r2SCAN+rVV10 predicts that rhombohedral Li₅Ge₂ [R3̄m] has a ρ_calc of 2.92 g/cm^3, a cohesive energy per atom of 2.71 eV/atom and a density of states at the Fermi level of 0.14 per eV per atom.
r²SCAN predicts that orthorhombic VFeB₆ [Pmmn] has a ρ_calc of 4.76 g/cm^3, a formation energy ΔEcp relative to the most competing phases of 69 meV per atom, a cohesive energy per atom of 6.10 eV/atom and a density of states at the Fermi level of 0.24 per eV per atom.
r2SCAN+D3 predicts that PtSbI [Pmmn] has a ρ_calc of 8.33 g/cm^3, a formation energy ΔEcp relative to the most competing phases of 6 meV per atom and a density of states at the Fermi level of 0.23 per eV per atom.
r2SCAN+U+rVV10 predicts that trigonal Ni₂TiRe₂TeO₁₄ [P3̄1c] has a ρ_calc of 5.73 g/cm^3 and a formation energy ΔEcp relative to the most competing phases of 33 meV per atom.
r²SCAN predicts that Al6F19 [P1] has a ρ_calc of 3.08 g/cm^3, a formation energy ΔEcp relative to the most competing phases of 51 meV per atom and a cohesive energy per atom of 5.18 eV/atom.
r²SCAN gives orthorhombic Sr₂Ta₂O₇ [Cmc2₁] a ρ_calc of 7.00 g/cm^3, a formation energy ΔEcp relative to the most competing phases of -11 meV per atom and a cohesive energy per atom of 6.91 eV/atom.
r2SCAN+rVV10 predicts that rhombohedral GaSb₃O₆(PO₄)₂ [R3̄m] has a ρ_calc of 4.80 g/cm^3, a formation energy ΔEcp relative to the most competing phases of 86 meV per atom and a cohesive energy per atom of 4.79 eV/atom.
HSE06+D3 gives orthorhombic (NO₂)₈(PClF₅)(PF₆)₇ [Amm2] a ρ_calc of 2.50 g/cm^3 and a formation energy ΔEcp relative to the most competing phases of 19 meV per atom.